First-principles data

Q: What does r2SCAN give for Cs3Cu3P2 [R-3m]?
A: The magnetic moment per atom is 0.00 μB per atom.